When TiPtPb (F-43m) (in the unit cell of HfPtPb) is calculated with r²SCAN, the compression modulus is 99 GPa.
We ran r2SCAN+D3(BJ) on TiTa2SnS8 (P2/m) (on the lattice of TiTa2VS8) and found that its compression modulus is 60 GPa.
When MgPd2Ga (Fm-3m) is calculated with PET-OMat-S (machine-learned potential), the compression modulus is 116 GPa.
When Be2Hg3Se2Te3 (R3m) is calculated with PET-OMat-S (machine-learned potential), the compression modulus is 41 GPa.
We ran MACE-MPA-0 (machine-learned potential) on Fe4C2AsSe (P-6m2) and found that its compression modulus is 107 GPa.
We ran GGA-PBEsol on Ca6TaSO7 (F-43m) and found that its compression modulus is 93 GPa.
When Sc4AuAg2Cd (R-3m) is calculated with PET-OMAD-S (machine-learned potential), the compression modulus is 88 GPa.
When BaCdPt (P4/nmm) is calculated with SOGGA, the compression modulus is 51 GPa.
When Mg5TaO6 (C2/m) is calculated with GGA-PBEsol (remark: doubtful: a missing or small moment may come from starting with too little spin, or none), the compression modulus is 151 GPa.
We ran SevenNet-l3i5 (machine-learned potential) on dicobalt phosphide (I4/mmm) and found that its compression modulus is 195 GPa.
We ran DFT-LDA on tritin tetroxide (P2_1/c) and found that its compression modulus is 45 GPa.
We ran r²SCAN on BaAgTeF (P4/nmm) and found that its compression modulus is 46 GPa.
When MnRhCoGe (F-43m) is calculated with GGA-PBEsol, the compression modulus is 219 GPa.
We ran N12 on KAl6 (Pm-3m) and found that its compression modulus is 33 GPa.
We ran r²SCAN on TlAuCdS2 (P2/c) and found that its compression modulus is 28 GPa.
When K3SF (Pm-3m) is calculated with PBEsol+D3(BJ), the compression modulus is 31 GPa.
We ran r²SCAN on LaAlH6 (R-3m) and found that its compression modulus is 61 GPa.
We ran r²SCAN on Ba2NiO3F (P4/nmm) and found that its compression modulus is 94 GPa.
When SiF4 (I-43m) is calculated with r2SCAN+D3(BJ), the compression modulus is 10 GPa.
We ran GGA-PBEsol on Al2TeS (P4/mmm) and found that its compression modulus is 67 GPa.
We ran r²SCAN on MoIrCu4 (F-43m) and found that its compression modulus is 234 GPa.
When CoMn2Ni6 (C2/m) is calculated with SevenNet-0 (machine-learned potential), the compression modulus is 147 GPa.
We ran MACE-MPA-0 (machine-learned potential) on DyNb2Al4 (I4/mmm) and found that its compression modulus is 109 GPa.
When SnO2 (P42/mnm) is measured, the bulk modulus is 205 GPa. We ran GGA-PBEsol on SnO2 (C2/m) and found that its compression modulus is 125 GPa.